{"compound": "Al2NP", "space_group": "P3m1", "method": "DFT (r2SCAN)", "average volume per atom [A^3/atom]": 15}
{"compound": "HfSe4Sn", "system": "atomically thin sheet", "method": "DFT (PBE)", "remark": "doubtful: it includes the strain energy of another functional's geometry", "ΔE_mix vs. isostructural 2D SnSe2 and 2D HfSe2 [meV atom⁻¹]": 49.62}
{"compound": "Ti3Hf2C2N3", "space_group": "I4/mmm", "system": "P substituting for C, 10% P", "method": "DFT (PBE)", "electronic DOS in a window of about ±0.4 eV centered on the Fermi energy [states/eV per atom]": 0.349}
{"compound": "CaO14Sn3Ta4", "space_group": "#166", "method": "SevenNet-0 (machine-learned potential)", "remark": "doubtful: the cell and its end members may not have kept one structure", "ΔE_mix vs. Fd-3m Ca2Ta2O7 and Fd-3m Sn2Ta2O7 [meV atom⁻¹]": -2.427}